DFT results

compound; symmetry; case; functional; remark; result
Sn6CuTe2; P-62m, #189; -; DFT-HSE06; -; density of states within about 0.2 eV of the Fermi level 0.423 states/eV per atom
Ni3O4; Cmmm, #65; +3% biaxial strain parallel to (001), zero out-of-plane strain; MS-PBEl; -; density of states within about 0.2 eV of the Fermi level 0.752 states/eV per atom
Ti2Mo2C3N; R-3m; on the lattice of Ti2Cr2C3N; vdW-DF2; -; density of states within about 0.2 eV of the Fermi level 0.326 states/eV per atom
ZrTi4Ir; C2/m; -; DFT-r2SCAN; -; density of states within about 0.2 eV of the Fermi level 0.979 states/eV per atom
Fe2Pd7; P-31m, #162; at the lattice parameters of Fe2Ni7; DFT-PBEsol; -; "density of states within about 0.2 eV of the Fermi level 0.961 states/eV per atom; spin polarisation near the Fermi level -10.67 %; largest spin moment on one atom 2.532 μB"
AuAg2Te2; C2/m; -2.4% biaxial strain in the (010) plane; DFT-r2SCAN; -; density of states within about 0.2 eV of the Fermi level 0.242 states/eV per atom
Ti3VTe6; R-3; -; DFT-PBEsol; -; "density of states within about 0.2 eV of the Fermi level 0.722 states/eV per atom; spin polarisation near the Fermi level 9.29 %; largest spin moment on one atom 1.682 μB"
Rb2AgF5; P4/mmm, #123; uniaxially strained by -0.5% along [100]; v2-sregTM; -; density of states within about 0.2 eV of the Fermi level 0.639 states/eV per atom
Pb2GeBeTe4; Cmmm, #65; -; DFT-PBEsol; -; density of states within about 0.2 eV of the Fermi level 0.136 states/eV per atom
Ag2CuInS4; I-42m, #121; -; DFT-PBEsol; doubtful: the average over energy may be far from the value at the Fermi level itself, and can even change the other way; density of states within about 0.2 eV of the Fermi level 0.658 states/eV per atom
ordered Rb1.5K0.5SrPb; Pm, #6; -; MGGAC; -; density of states within about 0.2 eV of the Fermi level 0.413 states/eV per atom
Hf6PtAl2; P-62m, #189; -; rSCAN; -; density of states within about 0.2 eV of the Fermi level 0.747 states/eV per atom
Ag5Sn2; P-1, #2; -; TM; -; density of states within about 0.2 eV of the Fermi level 0.324 states/eV per atom
NiAgIn4; P4/mmm, #123; -; DFT-PBEsol; -; density of states within about 0.2 eV of the Fermi level 0.357 states/eV per atom
ordered Mg0.25Cd0.75Se0.75Te0.25; Pmm2, #25; biaxially strained by -1% in the (001) plane; DFT-PBEsol; -; "density of states within about 0.2 eV of the Fermi level 0.198 states/eV per atom; energy relative to the unstrained cell 1.817 meV/atom; mean in-plane stress, positive in tension -1.155 GPa"
A15 V3Co; -; uniaxially strained by -3% along [001]; DFT-PBEsol; -; "density of states within about 0.2 eV of the Fermi level 0.790 states/eV per atom; energy relative to the unstrained cell 14.25 meV/atom; uniaxial stress, positive in tension -12.62 GPa"